First-principles data

Task: estimate the r²SCAN ΔSCF on r²SCAN+rVV10 geometries result for a surface Zr atom (bonded to 8 O; 1.9 Å below the adsorbate-free surface's top heavy atom) beside reacted SiH2Cl2 (split into SiH2 (on O) and 2 × Cl (on Zr)) on OH-terminated m-ZrO2(-111) (4.5 bridging OH nm⁻²) (surface coverage 0.75 nm⁻²) (remark: its lab check passed, but had no case like this; other products may be lower; less sure for a transition metal in a compound).
Answer: core-level Zr 3d5/2 binding-energy shift (relative to the substrate's own line) 0.08 eV, initial-state part of the Zr 3d5/2 shift (relative to the substrate's own line) 0.02 eV and final-state (screening) part of the Zr 3d5/2 shift (relative to the substrate's own line) 0.06 eV